DFT results

crystal	symmetry	functional	result
CaLi2S2	P-3m1, no. 164	r2SCAN+D3(BJ)	hole mass (harmonic mean over directions) 0.655 m_e
ordered Bi2Se0.5Te2.5	R-3m, no. 166	r2SCAN+rVV10	formation energy -0.30 eV per atom